Computed values

r²SCAN+rVV10 run on cluster of 5 Ta atoms on Si(111) with each top Si atom bonded to one CH3, most stable 3D or vertical isomer finished: shortest Ta-Ta distance within the cluster = 2.49 Å, shortest distance to a surface H atom = 2.26 Å, net Bader charge on the cluster = 0.35 e, net Hirshfeld spin moment on the cluster = 0.7 μB, adhesion energy against the free cluster frozen in this shape (positive if bound) = 1.21 eV